Task: estimate the scalar-relativistic r2SCAN result for a pair of neutral Cr and Sr atoms in vacuum (spin-polarized (unrestricted), lowest state found).
Answer: N↑ − N↓ at 1.8 Å separation 4, N↑ − N↓ at 2.4 Å separation 6, N↑ − N↓ at 2.6 Å separation 6 and N↑ − N↓ at 2.8 Å separation 6

Q: What does scalar-relativistic PBE0 give for an isolated pair of neutral Cs and Pb atoms (lowest electronic state found, spin-unrestricted) (remark: unlike r2SCAN's)?
A: The N↑ − N↓ at 0.9 Å separation is 3.